tetragonal AgGaGeS4 [I-4, tetragonal], Fe at the Ga position by HSE06 => transition level above valence band (0/-1) 1.40 eV, transition level below conduction band (0/-1) 1.68 eV